Compound & Case & Theory & Remark & Result \\
\hline
fluorinated w-ZnO(10$\bar{1}$0) (11.9 F/nm²) & ligand transfer F* + SiF3Cl → Cl* + SiF4, which hands Cl to a top Zn atom (originally bonded to 4 F and 1 O), 1.34 nm² supercell & ωB97M-V//r2SCAN+rVV10 & not checked against measurements; other bonds change too; the product has a lower form; the surface is metastable, as it has a lower form & reaction energy (from the separated reactants to the separated products) -0.40 eV; desorption energy of the gaseous product 0.56 eV \\
decomposition of CH$_{3}$CHC* to CH$_{2}$CHC* and H* on the Sc/Si-terminated (010) surface of ScSi indexed with c < a < b & - & r2SCAN+rVV10//rev-vdW-DF2 & not checked against measurements & reaction energy (each species adsorbed separately) 0.01 eV \\
AlCl* + * → Al* + Cl* on Rh(100), with * a surface site & - & rev-vdW-DF2 & this method puts whole depositions too far uphill & reaction energy (each species adsorbed separately) 0.07 eV \\
reaction Al(EtCp)(CH3)2* → Al(EtCp)(CH3)* + CH3* on Al/Ru-terminated RuAl(110) & - & optB88-vdW//rev-vdW-DF2 & this method puts whole depositions too far uphill; an adsorbate's ring lies on the surface, and has nearly left its metal & reaction energy (each species adsorbed separately) -0.10 eV \\
surface reaction AlCl(ads) + H(ads) → Al(ads) + HCl(ads) on Al-terminated Ni$_{2}$Al$_{3}$(10$\bar{1}$1) & - & optB88-vdW//rev-vdW-DF2 & this method puts whole depositions too far uphill & reaction energy (each species adsorbed separately) 2.00 eV \\
breakup of surface-bound SiI$_{2}$OCH(CH$_{3}$)$_{2}$ into surface-bound SiIOCH(CH$_{3}$)$_{2}$ and I fragments on (021)-oriented, Si-terminated C49 TiSi$_{2}$ (crystal axes chosen so that a < c < b) & - & rev-vdW-DF2 & not checked against measurements & reaction energy (each species adsorbed separately) -0.76 eV \\
GaN(0001) with three F for every four top Ga atoms & ligand transfer F* + Hhfac → hfac* + HF, which hands hfac to a top Ga atom (originally bonded to 3 N and 3 F), 1.40 nm² supercell & HSE06-D3(BJ)//r2SCAN+rVV10 & not checked against measurements; the polar slab has an unscreened field & reaction energy (from the separated reactants to the separated products, in the surface's lowest form found) -1.31 eV \\
the reaction CoCl2* → CoCl* + Cl* on Al/Co-terminated CoAl(110) precovered with 14.3 Al per nm² & 0.91 nm² cell & r2SCAN+rVV10//rev-vdW-DF2 & this method puts whole depositions too far uphill; an adsorbed state may be short-lived; it may split as it lands; the surface itself rearranges; the slab's lower magnetic state isn't used; may be off by tenths of an eV, from the treatment of spin & reaction energy (each species adsorbed separately) 0.15 eV \\
the reaction SiBr4* → SiBr3* + Br* on Mo/Si-terminated tetragonal MoSi2(110) & - & RPBE//rev-vdW-DF2 & not checked against measurements & reaction energy (each species adsorbed separately) -0.61 eV \\
WO$_{2}$Cl$_{2}$* + AlH$_{2}$* → AlH$_{2}$Cl* + WO$_{2}$Cl* on W(110) & - & RPBE//rev-vdW-DF2 & this method puts whole depositions too far uphill; a pose with a barely broken bond is lower & reaction energy (each species adsorbed separately) -1.11 eV \\
otherwise clean GaAs(111)A-(2×2) & reaction Cl* + H* → HCl(g) (recombinative desorption) at two bonded surface atoms (Ga-Cl and As-H), 1.66 nm² supercell & r2SCAN+rVV10 & not checked against measurements & reaction energy (to the separated products) 1.11 eV; reaction energy (to the adsorbed products, before desorption) 0.85 eV; desorption energy of the gaseous product 0.26 eV \\
cleavage of hydrogen from surface-bound CH$_{3}$C(CH$_{3}$)NCHCHN, with CH$_{3}$C(CH$_{2}$)NCHCHN and H both staying adsorbed, on NiAl(100) terminated by aluminum & - & r2SCAN+rVV10//rev-vdW-DF2 & not checked against measurements & reaction energy (each species adsorbed separately) -0.48 eV \\
Si-rich a-SiN:H with 13 at.% H (Si$_{52}$N$_{56}$H$_{16}$ model) & reaction Si-Si + HCl → Si-Cl + H-Si of one molecule with one Si-Si bond, one typical site, d(Si–Si) = 2.41 Å, attacked Si coordination 1 H + 2 N + 1 Si, leaving Si coordination 3 N + 1 Si, angles to the bond at the leaving atom 107°, 110°, 111° & r2SCAN+rVV10 & this method missed its lab check on reaction energies; the glass is a bond-switching model & reaction energy (from the free gas and the empty glass, negative if favourable) 0.25 eV \\
surface step CCHCHCHC* → CHCHCHC* + C* over Al/Cu-terminated θ-CuAl$_{2}$(101) & - & RPBE//rev-vdW-DF2 & not checked against measurements; the surface itself rearranges & reaction energy (each species adsorbed separately) 0.55 eV \\
dissociation of adsorbed SiF$_{4}$ into adsorbed SiF$_{3}$ and F on Ir(100) & - & rev-vdW-DF2 & not checked against measurements & reaction energy (each species adsorbed separately) 0.15 eV \\
bond scission in adsorbed SiClI$_{2}$ yielding SiClI* + I* on the Ni/Si termination of NiSi(010) (Miller indices for b < a < c) & - & rev-vdW-DF2 & not checked against measurements & reaction energy (each species adsorbed separately) -0.91 eV \\